## P63/mmc AuSn(10-11) on Fm-3m SrS(100)
r2SCAN+rVV10 with HSE06 band edges results
remark: this method failed a lab check: a barrier's change between two metals on one substrate
electron barrier: 1.51 eV
hole barrier: 1.90 eV